First-principles data

Q: What does HSE06 (partly with r2SCAN force constants) + T-matrix and Boltzmann transport give for Cu on Ga's site in zinc-blende GaP in F-43m (charge -2, no free-carrier scattering, 1e20 defects/cm³, 300 K, relaxation-time approximation) (remark: the same calculation in r2SCAN missed its lab check on dopants that give free carriers; the defect's scattering is probably a little low; the change in the bonds probably reaches beyond the atoms calculated)?
A: The vibrational frequency below which modes carry 50% of the phonon heat flux is 1.9 THz and the phonon MFP Λ at κ_cum/κL = 50% is 810 nm.

Task: estimate the B2GP-PLYP-D3(BJ)//ωB97X-D3(BJ) result for the gas-phase ion-pair process e⁻ + Si(OH)₂ → Si(OH)⁺ + OH⁻ + e⁻ (remark: not checked against measurements).
Answer: thermodynamic threshold (T = 0 K) 10.17 eV

Task: estimate the ωB97M-V//PBE0-D3(BJ) result for the gas-phase reaction VI3 → VI2 + I (remark: unsure, as CCSD(T) disagrees).
Answer: bond strength as the dissociation enthalpy at T = 298 K 170.5 kJ/mol, ΔG_rxn at 298 K and 1 bar 136 kJ/mol, ΔG_rxn at 500 K and 1 bar 111 kJ/mol and ΔG_rxn at 700 K and 1 bar 87 kJ/mol

Q: What does ωB97M-V//ωB97X-D3(BJ) give for the reactant complex of the gas-phase abstraction Ru(chd)(CO)3 + CH3 → Ru(cyclo[CH2CHCHCHCHCH])(CO)3 + CH4 (doublet; chd: 1,3-cyclohexadiene) (remark: not checked against measurements)?
A: The ΔH_298 with respect to the isolated reactants is -3.0 kJ/mol.

Q: What does ωB97M-V/SMD//B3LYP-D4 with 12 explicit outer waters plus a DLPNO-CCSD(T) correction found without them give for the aqueous equilibrium [SnCl3(OH)(H2O)2] + Cl⁻ + H⁺ ⇌ [SnCl4(H2O)2] + H2O (remark: not checked against measurements, and ωB97M-V/SMD's mean absolute error on binding constants is 1.8 log units)?
A: The logarithmic equilibrium constant log K at 25 °C is 1.9.

Task: estimate the r2SCAN+rVV10//rev-vdW-DF2 result for Ru(CH2C(CH)CH2)(CO)3 adsorbed on Ru/Si-terminated CsCl-type RuSi(110) (remark: the same calculation in rev-vdW-DF2 missed its lab check).
Answer: formation energy referenced to solid Ru and gas-phase CH₄, H₂O and H₂ 9.77 eV

Task: estimate the PBE0-D3(BJ)//ωB97X-D3(BJ) result for the gas-phase dissociative ionization e⁻ + InMe2(OH) → InMe(OH)⁺ + CH3 + 2 e⁻ (remark: not checked against measurements).
Answer: thermodynamic threshold (T = 0 K) 9.19 eV

Q: What does r2SCAN on r2SCAN+rVV10 geometries give for an O atom (in C2H7HfO2S; bonded to C and Hf; one of 2 alike) of the adsorbed product of the step O-Hf(OMe)3* + H2S → O-Hf(OMe)2(SH)* + MeOH (earlier: Hf(OMe)4 monomer binds at O-H and loses OMe as MeOH) on α-cristobalite SiO2(101) with 4.9 single silanols per nm² (coverage 0.61 per nm²) (remark: the product may have lower forms)?
A: The Bader effective charge of oxygen in the ground state is -1.21 e, the q_Bader(O) with the core hole (hole charge included) is -0.70 e, the Bader electron gain ΔN of the adsorbate in response to core ionization (overestimates the transferred charge) is 0.14 and the spread of the O 1s initial-state shifts across like atoms (highest minus lowest) is 0.05 eV.

Q: What does r²SCAN give for a Zn atom (neighbours O at 1.85, 1.89 and 1.93 Å; nearest metal Ga at 3.00 Å; 3.32 Å from the defect) at an O vacancy (charge +2; the missing O was bonded to 1 Ga and 2 Zn; nearest metals Zn at 1.9 Å, Ga at 2.1 Å, Zn at 2.6 Å, Zn at 2.8 Å and Zn at 3.3 Å) in amorphous InGaZnO₄ (remark: not checked against measurements; a learned potential made the glass; without the cell's charged background, about 0.2 eV higher per unit of positive charge; with the core hole its sign may differ)?
A: The initial-state chemical shift of the Zn 1s binding energy from its mean in the defect-free film is 0.49 eV and the initial-state contribution to the Zn 1s binding energy shift, referenced to the same atom with no defect present is 0.88 eV.

Q: What does PBE0-D3(BJ)//ωB97X-D3(BJ) give for the gas-phase dissociative ionization e⁻ + NbO(NH2) → NbO⁺ + NH2 + 2 e⁻ (remark: not checked against measurements)?
A: The thermodynamic threshold (T = 0 K) is 10.77 eV.

Q: What does r2SCAN+rVV10 give for TiO₂(110) (rutile, initially clean) following 1:2 O-to-F exchange of 0.9 O/nm² (A = 1.15 nm² per surface cell) (remark: a rebuilt layer, which a real surface needn't reach; sensitive to the slab's thickness)?
A: The VBM of the upper half of the slab vs. vacuum is -8.21 eV and the conduction band edge of the slab's upper half on the absolute (vacuum) scale is -5.51 eV.

Q: What does r2SCAN+rVV10 give for a 4-atom Cu cluster on bare MgO(100) (unreacted with the surface) (remark: this method missed its lab check; the flat form isn't level)?
A: The energy of the heaped or upright form less the flat-lying form is -0.14 eV.